Computed values

At the RPBE//r²SCAN+rVV10 level, the etch step *OH + *OH → *O + H2O(g) (H2O forming from OH and a neighbouring OH; once the site has reacted with 2 HF) on bare (11̄02) surface of α-Al₂O₃ (cell area 1.22 nm²) (remark: not checked against measurements; a better way to the gas may need less; the initial surface may have a lower form) shows a maximum energy increase from any state to any later state along the reaction path, counting desorption of 2.80 eV.